Computed values

When a slab model of the monoclinic Hf0.5Zr0.5O2 (111) surface (P21/c, free-standing, 5 cation layers) (Hf/Zr/Hf/Zr plane sequence, 2 substitutional NH on O sites per side per 49 Å² cell) is calculated with r²SCAN on r²SCAN+rVV10 geometries (remark: not checked against measurements; sensitive to the arrangement of H), the absolute electrostatic potential energy difference between the vacuum regions on either side of the slab is 0.02 eV. We ran RPBE//rev-vdW-DF2 on the reaction Ir(cyclo[C(CH2)CHCHCHCH])(chd)* → Ir(chd)* + cyclo[C(CH2)CHCHCHCH]* on Ir(111) (chd: 1,3-cyclohexadiene) (remark: this method puts whole depositions too far uphill) and found that its reaction energy with each species adsorbed separately is -0.86 eV.